r2SCAN run on ZnSnF4 (No. 1) finished: upper limit of the phonon spectrum = 536 cm⁻¹, highest long-wavelength LO phonon frequency ω_LO = 529 cm⁻¹, phonon band centre = 224 cm⁻¹, Debye temperature from the mean phonon frequency = 430 K, widest phononic band gap = 0 cm⁻¹, zero-point vibrational energy (ZPVE) = 41.7 meV per atom
r2SCAN run on MgMn2S4 (No. 10) finished: upper limit of the phonon spectrum = 382 cm⁻¹, highest long-wavelength LO phonon frequency ω_LO = 382 cm⁻¹, phonon band centre = 220 cm⁻¹, Debye temperature from the mean phonon frequency = 422 K, widest phononic band gap = 0 cm⁻¹, zero-point vibrational energy (ZPVE) = 40.9 meV per atom
r2SCAN run on SrY2O4 (Pnma) finished: upper limit of the phonon spectrum = 628 cm⁻¹, highest long-wavelength LO phonon frequency ω_LO = 628 cm⁻¹, phonon band centre = 287 cm⁻¹, Debye temperature from the mean phonon frequency = 551 K, widest phononic band gap = 41 cm⁻¹, zero-point vibrational energy (ZPVE) = 53.4 meV per atom; vs experiment: Debye temperature = 471 K (ceramic, from elastic constants, ultrasonic pulse-echo)
r2SCAN run on KBaAsO4 (No. 62) (remark: has imaginary modes) finished: upper limit of the phonon spectrum = 873 cm⁻¹, highest long-wavelength LO phonon frequency ω_LO = 871 cm⁻¹
r2SCAN run on Sr2CaAl2P4 (C2/m) finished: upper limit of the phonon spectrum = 478 cm⁻¹, highest long-wavelength LO phonon frequency ω_LO = 477 cm⁻¹, phonon band centre = 217 cm⁻¹, Debye temperature from the mean phonon frequency = 416 K, widest phononic band gap = 25 cm⁻¹, zero-point vibrational energy (ZPVE) = 40.3 meV per atom
r2SCAN run on Sc2CoSi2 (No. 12) finished: upper limit of the phonon spectrum = 415 cm⁻¹, phonon band centre = 247 cm⁻¹, Debye temperature from the mean phonon frequency = 475 K, widest phononic band gap = 13 cm⁻¹, zero-point vibrational energy (ZPVE) = 46.0 meV per atom, specific heat at constant volume at 298 K = 0.535 kJ/(kg K)
r2SCAN run on Eu3(BO3)2 (No. 15) finished: upper limit of the phonon spectrum = 1323 cm⁻¹, highest long-wavelength LO phonon frequency ω_LO = 1323 cm⁻¹, phonon band centre = 433 cm⁻¹, Debye temperature from the mean phonon frequency = 830 K, widest phononic band gap = 282 cm⁻¹, zero-point vibrational energy (ZPVE) = 80.5 meV per atom
r2SCAN run on Ca7H12Cl2 (No. 174) finished: upper limit of the phonon spectrum = 1168 cm⁻¹, phonon band centre = 588 cm⁻¹, Debye temperature from the mean phonon frequency = 1128 K, widest phononic band gap = 311 cm⁻¹, zero-point vibrational energy (ZPVE) = 109.4 meV per atom, specific heat at constant volume at 298 K = 0.802 kJ/(kg K)
r2SCAN+rVV10 run on BaAgP (P63/mmc) finished: upper limit of the phonon spectrum = 289 cm⁻¹, highest long-wavelength LO phonon frequency ω_LO = 261 cm⁻¹, phonon band centre = 132 cm⁻¹, Debye temperature from the mean phonon frequency = 252 K, widest phononic band gap = 6 cm⁻¹, zero-point vibrational energy (ZPVE) = 24.5 meV per atom
r2SCAN+rVV10 run on ScSb3S6 (No. 11) finished: upper limit of the phonon spectrum = 371 cm⁻¹, phonon band centre = 186 cm⁻¹, Debye temperature from the mean phonon frequency = 356 K, widest phononic band gap = 13 cm⁻¹, zero-point vibrational energy (ZPVE) = 34.5 meV per atom, specific heat at constant volume at 298 K = 0.382 kJ/(kg K)
r2SCAN run on LuBi2O4I (No. 123) finished: upper limit of the phonon spectrum = 578 cm⁻¹, phonon band centre = 245 cm⁻¹, Debye temperature from the mean phonon frequency = 469 K, widest phononic band gap = 0 cm⁻¹, zero-point vibrational energy (ZPVE) = 45.5 meV per atom, specific heat at constant volume at 298 K = 0.219 kJ/(kg K)
r2SCAN+rVV10 run on AsSBr (No. 14) finished: upper limit of the phonon spectrum = 385 cm⁻¹, highest long-wavelength LO phonon frequency ω_LO = 385 cm⁻¹, phonon band centre = 168 cm⁻¹, Debye temperature from the mean phonon frequency = 322 K, widest phononic band gap = 50 cm⁻¹, zero-point vibrational energy (ZPVE) = 31.2 meV per atom
r2SCAN run on BaPt(PO4)2 (C2/m) finished: upper limit of the phonon spectrum = 1201 cm⁻¹, phonon band centre = 477 cm⁻¹, Debye temperature from the mean phonon frequency = 915 K, widest phononic band gap = 189 cm⁻¹, zero-point vibrational energy (ZPVE) = 88.7 meV per atom, specific heat at constant volume at 298 K = 0.378 kJ/(kg K)
r2SCAN+U run on Mg2MnAsO6 (No. 1) finished: upper limit of the phonon spectrum = 756 cm⁻¹, highest long-wavelength LO phonon frequency ω_LO = 756 cm⁻¹, phonon band centre = 410 cm⁻¹, Debye temperature from the mean phonon frequency = 786 K, widest phononic band gap = 18 cm⁻¹, zero-point vibrational energy (ZPVE) = 76.2 meV per atom
r2SCAN run on Sr5Ga6O14 (P21/c) finished: upper limit of the phonon spectrum = 766 cm⁻¹, highest long-wavelength LO phonon frequency ω_LO = 766 cm⁻¹, phonon band centre = 327 cm⁻¹, Debye temperature from the mean phonon frequency = 627 K, widest phononic band gap = 28 cm⁻¹, zero-point vibrational energy (ZPVE) = 60.8 meV per atom
r2SCAN run on cadmium thiogallate (CdGa2S4) finished: upper limit of the phonon spectrum = 390 cm⁻¹, highest long-wavelength LO phonon frequency ω_LO = 390 cm⁻¹, phonon band centre = 216 cm⁻¹, Debye temperature from the mean phonon frequency = 414 K, widest phononic band gap = 34 cm⁻¹, zero-point vibrational energy (ZPVE) = 40.1 meV per atom; vs experiment: CdGa2S4 (phase not stated): Debye temperature = 394 K (100 K, calorimetric, effective value from heat capacity at the stated temperature)
r2SCAN+U+rVV10 run on MnBr2 (No. 164) finished: upper limit of the phonon spectrum = 238 cm⁻¹, highest long-wavelength LO phonon frequency ω_LO = 233 cm⁻¹, phonon band centre = 122 cm⁻¹, Debye temperature from the mean phonon frequency = 233 K, widest phononic band gap = 9 cm⁻¹, zero-point vibrational energy (ZPVE) = 22.6 meV per atom
r2SCAN run on CdO (R3m) (remark: may be too low, without LO-TO splitting) finished: upper limit of the phonon spectrum = 475 cm⁻¹
r2SCAN run on Y2ScInS6 (No. 146) finished: upper limit of the phonon spectrum = 363 cm⁻¹, highest long-wavelength LO phonon frequency ω_LO = 363 cm⁻¹, phonon band centre = 194 cm⁻¹, Debye temperature from the mean phonon frequency = 373 K, widest phononic band gap = 0 cm⁻¹, zero-point vibrational energy (ZPVE) = 36.1 meV per atom
r2SCAN+rVV10 run on RbTbZnTe3 (No. 63) finished: upper limit of the phonon spectrum = 196 cm⁻¹, highest long-wavelength LO phonon frequency ω_LO = 196 cm⁻¹, phonon band centre = 98 cm⁻¹, Debye temperature from the mean phonon frequency = 188 K, widest phononic band gap = 0 cm⁻¹, zero-point vibrational energy (ZPVE) = 18.2 meV per atom
r2SCAN run on YO2 (P-1) finished: upper limit of the phonon spectrum = 1161 cm⁻¹, phonon band centre = 328 cm⁻¹, Debye temperature from the mean phonon frequency = 630 K, widest phononic band gap = 535 cm⁻¹, zero-point vibrational energy (ZPVE) = 61.0 meV per atom, specific heat at constant volume at 298 K = 0.496 kJ/(kg K)
r2SCAN+rVV10 run on Cs2AgI3 (Pnma) finished: upper limit of the phonon spectrum = 120 cm⁻¹, highest long-wavelength LO phonon frequency ω_LO = 120 cm⁻¹, phonon band centre = 62 cm⁻¹, Debye temperature from the mean phonon frequency = 119 K, widest phononic band gap = 0 cm⁻¹, zero-point vibrational energy (ZPVE) = 11.5 meV per atom
r2SCAN run on Cu4HfS4 (I-42m) finished: upper limit of the phonon spectrum = 423 cm⁻¹, phonon band centre = 181 cm⁻¹, Debye temperature from the mean phonon frequency = 347 K, widest phononic band gap = 157 cm⁻¹, zero-point vibrational energy (ZPVE) = 33.7 meV per atom, specific heat at constant volume at 298 K = 0.369 kJ/(kg K)
r2SCAN+rVV10 run on PtTe (No. 166) finished: upper limit of the phonon spectrum = 181 cm⁻¹, phonon band centre = 121 cm⁻¹, Debye temperature from the mean phonon frequency = 232 K, widest phononic band gap = 32 cm⁻¹, zero-point vibrational energy (ZPVE) = 22.5 meV per atom, specific heat at constant volume at 298 K = 0.150 kJ/(kg K)